crystal; case; theory; remark; ²H QCC (C_Q) [MHz]; EFG asymmetry parameter η
non-crystalline InGaZnO4; "H atom (neighbours In at 1.85 Å (which has 4 O), In at 1.97 Å (4 O); nearest O at 2.65 and 2.74 Å) at an O vacancy holding two H (charge +2; as one H on metal and a hydroxyl; the missing O was bonded to 2 In and 1 Zn; nearest metals In at 2.0 Å, In at 2.3 Å, Zn at 2.7 Å, Ga at 3.4 Å and Ga at 3.6 Å)"; LAK on r2SCAN geometries; "such values missed their lab check, which had only other elements; a learned potential made the glass; the structure isn't a minimum in HSE06"; 0.048; 0.61